Calculated properties

When a freestanding sheet of Mg₂Sb₂Se₃S₃ is calculated with PBE0@PBE (remark: doubtful), the electron affinity χ is 4.29 eV.
We ran GGA-PBEsol on the (112̄0) facet of SrBaF₄ (space group R3̄m) (film 4.3 angstroms in thickness) and found that its electron affinity χ is 1.11 eV.